clean Mo(110), surface Mo atom (bonded to 10 Mo, and to F of the adsorbate; level with the adsorbate-free surface's top heavy atom; one of 5 alike) beside the adsorbed product of the step WF6 → WF5* + F*, at a coverage of 0.89/nm²; RPBE ΔSCF on r2SCAN+rVV10 geometries (remark: its lab check passed, but had no case like this; the product may have lower forms); Mo 3d5/2 binding energy (referenced to the Fermi level, calibrated to one measured line): 227.76 eV; Mo 3d5/2 CLS relative to the substrate component: -0.13 eV
Ge(111), with one Cl on each top Ge atom; r2SCAN ΔSCF on r2SCAN+rVV10 geometries (remark: a 3p hole stands in for the 3d one); EB(Ge 3d5/2) (interior site ~6 Å deep, E_vac = 0, calibrated to one experimental line): 35.44 eV